Simulation summary

With HSE, we obtain for ordered Ga0.4Sc0.6N (No. 160) (constrained to the Ga2Al3N5 lattice) a computed energy gap of 4.11 eV.
Calculations on NaLiSrSiO4 (No. 82) (under biaxial strain of -3% in the (001) plane) with CHGNet 0.3.0+D3(BJ) (machine-learned potential) yield an elastic strain energy of 8.034 meV/atom and an average in-plane normal stress (+ tensile, − compressive) of -3.506 GPa.